Computed values

At the r²SCAN+D3(BJ) level, a neutral Al antisite on the Zn site in Ca4ZnAl (space group P4/mmm, no. 123) (24-site supercell, all Δμ = 0 relative to the elemental phases) (remark: doubtful) shows a formation energy of 0.1 eV.
At the PET-MAD-S 1.6 (machine-learned potential) level, a neutral vanadium antisite on the Ti site in Ti2VC (space group P6_3/mmc, no. 194) (32-site supercell, all Δμ = 0 relative to the elemental phases) shows a formation energy of 0.2 eV.
At the DFT-LDA level, a neutral Al-on-N antisite (site 2 of 2) in Zr4AlN3 (space group P63/mmc) (48-atom cell, from the pure elements) (remark: doubtful: it includes the strain energy of another functional's geometry) shows a formation energy of 6.9 eV.
At the PET-OMAD-S (machine-learned potential) level, a neutral N vacancy (next to 5 Ta) in Ta2MoN3 (space group Pmc21) (24-atom cell, from the pure elements) shows a formation energy of 3.0 eV.
According to r²SCAN, a neutral Rh vacancy in Ti2Ru3RhAl2 (space group Pmm2, no. 25) (32-site supercell, all Δμ = 0 relative to the elemental phases) has a formation energy of 3.0 eV.
According to PET-MAD-S 1.6 (machine-learned potential), a neutral Se antisite on the Te site (site 2 of 3) in ordered PbSe0.25Te0.75 (space group Pm, no. 6) (32-site supercell, all Δμ = 0 relative to the elemental phases) has a formation energy of -0.2 eV.
At the HSE level, a neutral Pt vacancy (7-fold site) in La3Rh2Pt7 (space group C2/m, no. 12) (36-site supercell, all Δμ = 0 relative to the elemental phases) (remark: doubtful: it includes the strain energy of another functional's geometry) shows a formation energy of 2.6 eV.
According to HSE, a neutral Mo vacancy in Hf2Mo3Si (space group P63/mmc) (36-atom cell, from the pure elements) (remark: doubtful: it includes the strain energy of another functional's geometry) has a formation energy of 3.1 eV.
At the r²SCAN level, a neutral P antisite on the Cd site in LaAgCdP2 (space group P3m1, no. 156) (30-site supercell, all Δμ = 0 relative to the elemental phases) shows a formation energy of 2.7 eV.
At the GGA-PBEsol level, a neutral Nb antisite on the Co site in NbRhCo4 (space group F-43m, no. 216) (24-site supercell, all Δμ = 0 relative to the elemental phases) shows a formation energy of 0.4 eV.
According to MACE-MPA-0 (machine-learned potential), a neutral N vacancy (next to 2 Sc and 4 Zr) in Sc3Zr5N8 (space group R-3m, no. 166) (32-site supercell, all Δμ = 0 relative to the elemental phases) has a formation energy of 3.8 eV.
According to AM05, a neutral Sn vacancy in Pt9InSn2 (space group P4/mmm, no. 123) (24-site supercell, all Δμ = 0 relative to the elemental phases) (remark: doubtful: it includes the strain energy of another functional's geometry) has a formation energy of 3.4 eV.
According to r²SCAN, a neutral In antisite on the Al site in Sc3InAl2N6 (space group P-3m1, no. 164) (48-site supercell, all Δμ = 0 relative to the elemental phases) has a formation energy of 3.4 eV.
According to GGA-PBEsol, a neutral O interstitial in ScSe (space group P6_3/mmc, no. 194) (supercell of 36 atoms, under scandium-rich conditions) has a formation energy of -2.8 eV.
At the MACE-MPA-0 (machine-learned potential) level, a neutral Ti antisite on the Zn site in TiPd3Zn2 (space group P4/mmm, no. 123) (24-site supercell, all Δμ = 0 relative to the elemental phases) shows a formation energy of 0.2 eV.
According to HSE, a neutral Ca vacancy in Ca2Nb3O8 (space group C2/m) (26-atom cell, from the pure elements) (remark: doubtful: it includes the strain energy of another functional's geometry) has a formation energy of 2.8 eV.
According to HSE, a neutral Pd antisite on the Au site (12-fold site) in La2Pd2Au3 (space group C2/m, no. 12) (28-site supercell, all Δμ = 0 relative to the elemental phases) (remark: doubtful: it includes the strain energy of another functional's geometry) has a formation energy of -0.2 eV.
According to GGA-PBEsol, a neutral La vacancy (site 2 of 5) in La14InSn (space group P4/mmm, no. 123) (32-site supercell, all Δμ = 0 relative to the elemental phases) has a formation energy of 1.5 eV.
At the HSE level, a neutral He interstitial in r-BN (space group R3m) (50-atom cell, B-rich) (remark: doubtful: it includes the strain energy of another functional's geometry) shows a formation energy of 1.2 eV.
According to HSE, a neutral F interstitial in Si3C2Ge (space group P-4m2) (48-atom cell, from the pure elements) (remark: doubtful: it includes the strain energy of another functional's geometry) has a formation energy of -1.8 eV.
According to GGA-PBEsol, a neutral Si antisite on the Ti site in HfTi2SiO8 (space group P2/m, no. 10) (48-site supercell, all Δμ = 0 relative to the elemental phases) has a formation energy of 1.6 eV.
At the GGA-PBEsol level, the neutral C self-interstitial in Ti2GaC (space group R-3m, no. 166) (64-site supercell, all Δμ = 0 relative to the elemental phases) shows a formation energy of 1.3 eV.
At the PET-MAD-S 1.6 (machine-learned potential) level, a neutral Ir vacancy in Sc3Ir2Cu (space group Cmmm, no. 65) (24-site supercell, all Δμ = 0 relative to the elemental phases) shows a formation energy of 2.5 eV.
According to MACE-MPA-0 (machine-learned potential), a neutral P vacancy in BaPd8P2 (space group C2/m, no. 12) (33-site supercell, all Δμ = 0 relative to the elemental phases) has a formation energy of 2.5 eV.